First-principles data

Compound & Symmetry & System & Functional & Remark & Result \\
\hline
In2O3 in the amorphous phase & - & In atom (neighbours O at 2.09, 2.13, 2.15, 2.19, 2.24 and 2.47 Å; nearest metal In at 3.27 Å; 5.08 Å from the defect) at an O vacancy (charge +1; the missing O was bonded to 4 In; nearest metals In at 2.0 Å, In at 2.3 Å, In at 2.4 Å, In at 2.8 Å and In at 4.0 Å) & r²SCAN & a learned potential made the glass; it may ionize in a larger cell; this form is never the stable one in HSE06 & net s spin on the atom (in its PAW sphere) 0.003 electrons; net p spin on the atom (in its PAW sphere) 0.003 electrons; net d spin on the atom (in its PAW sphere) 0.002 electrons \\
slab model of the monoclinic HfO2 (001) surface (P21/c, free-standing, 6 cation layers) & - & 2×1 cell, bare, doped with 2 N for O and 1 O vacancy per 53 Å² cell, dopants in the second cation layer & r2SCAN+rVV10 & this method missed its lab check & segregation energy from the film's middle (negative if favorable) -0.02 eV per N \\
Ir(111)-(2×2) with 0.25 ML of O in fcc sites & - & F atom (bonded to C; one of 2 alike) of intact adsorbed CF2, θ = 0.98 nm⁻² & RPBE ΔSCF on r2SCAN+rVV10 geometries & not checked against measurements; at best metastable, as a reacted form is lower & core-level F 1s binding-energy shift (relative to F bonded to C in gaseous CF2, after adding the adsorbate-free surface's work function) -3.11 eV \\
gaseous WF(NH2) & - & name: amidofluorotungsten & r2SCAN-D4//ωB97X-D3(BJ) & not checked against measurements & anion vertical detachment energy 0.88 eV \\
InGaZnO4 (amorphous, low density, 4.75 g/cm³) & - & O atom (bonded to 2 Ga and 1 Zn; 2.83 Å from the defect) at an O vacancy holding one H (charge +1; as H on metal; the missing O was bonded to 2 In and 1 Ga; nearest metals Ga at 1.7 Å, In at 2.0 Å, In at 2.4 Å, Ga at 3.3 Å and Zn at 3.8 Å) & r²SCAN & such values missed their lab check; a learned potential made the glass; the sign means little, as η is near 1 & quadrupole coupling C_Q of ¹⁷O -4.76 MHz; field-gradient asymmetry η 0.93 \\
NiSi2 & Fm-3m & slip by 1/2[1-10] on (111), between atomic planes 1.55 Å apart, under 3% compressive strain along the plane's normal, counting the work against that constant stress & RPBE on r2SCAN geometries & not checked against measurements & unstable stacking fault energy (relaxed only along the normal) 1320 mJ/m² \\
gas-phase dissociative electron attachment e⁻ + AlMe2(OMe) → AlMe2⁻ + OCH3 & - & - & CCSD(T)//ωB97X-D3(BJ) & not checked against measurements & thermochemical threshold energy at 0 K 4.11 eV \\
Si2N2O glass & - & reaction Si-O + HBr → Si-Br + H-O of one molecule with one Si-O bond, averaged over 3 representative bonds & r2SCAN on r2SCAN+rVV10 geometries & barely checked against measurements; a learned potential made the glass; probably about 0.2 eV too low, to judge by coupled cluster on molecules; many such bonds gave no path; at some sites the attacked bond doesn't fully break & transition-state energy (relative to the free gas and the empty glass) 3.99 eV; activation barrier (from the molecule's lowest state beside the bond) 1.42 eV \\
β-Si3N4 & P63/m & interstitial N, charge -1, on the N site with 3 Si at 1.73 to 1.74 Å, atom: Si with 5 N at 1.74 to 1.84 Å, 1.8 Å from the defect & HSE06 ΔSCF on r2SCAN geometries & such values missed their lab check; the frozen core may make Si's shifts 10 to 20% too large & core-level Si 2p binding-energy shift (relative to the perfect crystal) -0.84 eV \\
gas-phase reaction ZrCp(NMe2)3 + NH3 → Zr(NH2)(NMe2)3 + CpH & - & - & r2SCAN-D4//PBE0-D3(BJ) & not checked against measurements; the barrier from the reactants' complex may be much higher & activation enthalpy at 298 K (one step, from separated reactants) 102.0 kJ/mol \\
bare alpha-Al2O3 (0001) & - & C atom (in C5H7O2; bonded to H and 2 C) of reacted acetylacetone (enol) (split into C5H7O2 (on Al) and H (on O)), θ = 0.73 nm⁻² & PBEsol ΔSCF on r2SCAN+rVV10 geometries & other products may be lower & core-level C 1s binding energy (from the vacuum level of the adsorbate-free surface, calibrated to one measured line) 289.89 eV \\
SiHOH(a) → OH(a) + SiH(a) on the molybdenum (111) surface & - & - & RPBE//rev-vdW-DF2 & - & activation barrier from the adsorbed reactant 0.32 eV \\
Ru & P63/mmc, hexagonal & [1-210] step (for a miscut toward (10-10)) on the (10-11) surface, monolayer-high step on the unreconstructed (40-43) vicinal surface, 18.2 Å wide terraces with closely spaced top two planes, edge termination second lowest in PBEsol energy, with 6-fold coordinated Ru as its least coordinated atom & GGA-PBEsol & the same calculation in r2SCAN+rVV10 missed its lab check; depends on the convention for the terraces' area, here their perpendicular projection & step formation energy per period 818 meV; step formation energy per length 304.3 meV/Å \\
AlN & P63mc, hexagonal & glide on (10-10) with slip vector 1/3[-12-10], slip between atomic layers 1.82 Å apart, 3% tension along the plane normal, energies as enthalpies at fixed normal stress & LDA on r2SCAN geometries & not checked against measurements & unstable stacking fault energy (relaxed only along the normal) 2368 mJ/m² \\
amorphous Ga-Zn mixed oxide with a molar Ga-to-Zn ratio of 1:5 & - & Zn atom (bonded to 4 O; 2.49 Å from the defect) at interstitial H (charge +1; as a hydroxyl; nearest metals Zn at 2.4 Å, Zn at 2.5 Å, Zn at 2.5 Å, Zn at 2.6 Å and Zn at 2.6 Å) & r²SCAN & not checked against measurements; a learned potential made the glass; without the cell's charged background, about 0.2 eV higher per unit of positive charge; with the core hole its sign may differ & initial-state Zn 1s binding-energy shift (relative to its element's mean in the defect-free film) -0.06 eV; initial-state Zn 1s binding-energy shift (relative to the same atom without the defect) 0.20 eV \\
methylated amorphous SiO2 as a model for SiOCH, with 2.8 Si–CH3 nm⁻² and 1.4 OH nm⁻² & - & reaction O-H* + Ru(acac)3 → O-Ru(acac)2* + Hacac (Ru(acac)3 = tris(acetylacetonato)ruthenium) at a full inhibitor layer of (dimethylamino)trimethylsilane (bound by SiMe3(NMe2) + H* → SiC3H9* + C2H7N; 0.7 per nm²), surface cell area 1.45 nm², p = 10 Pa & transition-state theory on optB88-vdW//r2SCAN+rVV10 & not checked against measurements; an unconfirmed saddle; one patch of a glass that a learned potential made; the slab may have a lower form; with estimated vibrations & log10 of the reverse rate constant in s⁻¹ (250 °C) 12.1; log10 of the reaction probability per collision (250 °C) -14.1 \\
Si0.5Ge0.5(100)-(2×1) with one H per dimer atom & - & etch step (*Ge)(*Si)SiF2 + HF(g) + H2O(g) → (*Si)SiF3 + *GeH + H2O(g) (HF breaking the Si-Ge back bond, with H2O as the proton's relay; once the site has reacted with 1 HF), Si site starting with two Si–F bonds (1.60, 1.60 Å), one Si–Si bond (2.35 Å) and one Si–Ge bond (2.38 Å), 1.22 nm² periodic cell & r2SCAN+rVV10 & not checked against measurements; one random arrangement of the alloy & co-adsorption energy of both molecules before reaction (negative if bound) -0.85 eV; reaction energy (from the separated reactants to the separated products) -1.12 eV; reaction energy (from the separated reactants to the adsorbed products, before desorption) -1.19 eV; desorption energy of the gaseous product 0.07 eV \\
a Si dangling bond (backed by two Si and one Ge) near the interface of SiO2 on Si0.5Ge0.5(001) strained to Si & - & 0.8 Å into the Si0.5Ge0.5 from interface 2, total charge 0, reaction: Si• + H2 → Si-H + H & RPBE + transition-state theory with a kT/h prefactor & one path at one site in one model; the released atom ends up bonded, not free; the same calculation in HSE06 missed its lab check & log10 of the zero-point-corrected forward rate per second (at 125 °C) 1.5; log10 of the zero-point-corrected forward rate per second (at 400 °C) 6.4 \\
4H-SiC(0001), with one OH on each top Si atom & - & ordered monolayer of the silanetriol C8H20O3Si (O-H* + R-Si(OH)3 → O-Si(OH)2R* + H2O, R = octyl), surface density 3.49 molecules per nm², 2 in each cell & optB88-vdW on rev-vdW-DF2 geometries & this kind of calculation missed its lab check; on the hexagonally stacked one of this polytype's two terraces; such changes were mostly too negative; the silanes aren't cross-linked & change in work function on coating (the step in the vacuum level, with no band bending) 0.47 eV \\
reactant-side complex (gas-phase ligand exchange, ReF6 + Al(CH3)3 → Re(CH3)F5 + Al(CH3)2F) & - & spin multiplicity 2 & ωB97X-D3(BJ) & - & Al-F distance (bond that the reaction forms) 2.22 Å; Al-F Mayer bond order (bond that the reaction forms) 0.14 \\
GaN(10-10) with 1 ML of NH2 on Ga and 1 ML of H on N (1 ML = one per top-layer atom of that element) & - & adsorbed product of the step N-H* + MoO2Cl2 → N-MoO2Cl* + HCl, θ = 1.01 nm⁻² & r2SCAN on r2SCAN+rVV10 geometries & the product may have lower forms & shift of the vacuum level by the adsorbate (relative to the adsorbate-free surface) 1.41 eV \\
layered hexagonal (held flat) GaN with Y on 4.17% of the cation sites & - & stress-free, one quasi-random Ga46Y2N48 cell & r2SCAN+rVV10 & - & effective coordination number of Ga 3.5; mean bond length of Ga 1.944 Å; effective coordination number of Y 4.5; mean bond length of Y 2.209 Å; effective coordination number of N 3.5; mean bond length of N 1.949 Å \\
AuBiCa & P63mc, hexagonal & structure optimized with r2SCAN & GGA-PBEsol & without dispersion, so weakly bound layers or chains may lie too far apart & ballistic conductance per area (across the (0001) plane) 0.0547 ×10¹⁵ S/m²; ballistic conductance per area (across the (10-10) plane) 0.0758 ×10¹⁵ S/m²; ballistic conductance per area (across the (11-20) plane) 0.0757 ×10¹⁵ S/m²; ballistic conductance per area (across the (10-11) plane) 0.0718 ×10¹⁵ S/m² \\
substitutional Mn atom in the top layer of Ta(110) & - & - & rev-vdW-DF2 & a lower magnetic state may have been missed & height of Mn above the clean surface's top atoms -0.30 Å; displacement of Mn from the lattice site 0.30 Å; distance from Mn to the nearest Ta 2.50 Å; Bader charge of Mn -0.55 e; largest displacement of a host atom 0.15 Å \\